Crystal  Space group  Case  experiment  Theory  Cohesive energy [eV per atom]
orthorhombic BaI₂  -  lattice parameters and atomic positions from r2SCAN+rVV10  cohesive energy 3.55 eV per atom (heats of formation)  diffusion Monte Carlo  3.77
β-pyrochlore Os₂KO₆  -  -  -  r²SCAN+rVV10  5.24
tetragonal U₃Si  -  -  -  r²SCAN  5.59
tetragonal Mn₂Sb  -  -  -  r²SCAN  3.16
NiLuC₂  Amm2  -  -  r²SCAN  6.45
Al₃Ni₂Ce  P6/mmm  -  -  r²SCAN  4.62
monazite-type CrSrO₄  -  -  -  r²SCAN  5.33
Ni2TiAl  Fm-3m  -  -  r²SCAN  5.03
KLuW2O8  C2/c  -  -  r²SCAN+rVV10  6.56
D023 ZrAl3  I4/mmm  -  -  r²SCAN  4.65
Sn₃Hf₅  P6₃/mcm  single point on the r2SCAN geometry  -  RPA  5.63
α-GeTe  R3m  -  cohesive energy 589 kJ/mol, or 3.05 eV per atom (heats of formation)  r²SCAN  3.10
RhLaO₃  Pnma  -  -  r²SCAN  5.97
pyrite-type MnS₂  -  -  -  r²SCAN+rVV10  3.94
Au₃Y  Pmmn  -  -  r²SCAN  4.36
Nb₂K₄S₁₁  Pca2₁  -  -  r²SCAN+rVV10  4.09